Computed values

compound, case, method, remark, result
"I-covered Nb(110) at a coverage of 9.8 I atoms/nm², starting from the clean surface", "reaction HI(g) → I(surface) + 1/2 H2(g), surface area of 0.92 nm² per cell", rev-vdW-DF2//r2SCAN+rVV10, "r2SCAN+rVV10 missed its lab check; a rebuilt layer, which a real surface needn't reach", mean energy change of the reaction on going from zero to this coverage -1.95 eV
amorphous Ga-Zn-O with Ga:Zn = 1:5, "Zn atom (bonded to 4 O at 1.93 to 2.14 Å), defect-free quenched configuration #5", LAK on r2SCAN geometries, such values missed their lab check; a learned potential made the glass, ⁶⁷Zn C_Q 22.2 MHz
clean NiSi(010) surface (indexed in Pnma with b as the shortest axis), "C atom (bonded to H, 2 C and Co, and to Si of the surface) of intact adsorbed CoCp(CO)2, surface coverage 0.89 nm⁻²", r2SCAN ΔSCF on r2SCAN+rVV10 geometries, "its lab check passed, but had no case like this; the thin slab distorts; the surface is metastable, as it has a lower form; partly dissociated, with a bond stretched by over 18%", "C 1s binding energy (referenced to the Fermi level, calibrated to one measured line) 283.93 eV"
reaction Sc(cyclo[C(CH2)CHCHCHCH])(MeCp)* → Sc(MeCp)* + cyclo[C(CH2)CHCHCHCH]* on Sc/Si-terminated ScSi(010) (axes c < a < b), -, RPBE//rev-vdW-DF2, DFT didn't follow the whole path, reaction barrier measured from the adsorbed reactant 1.44 eV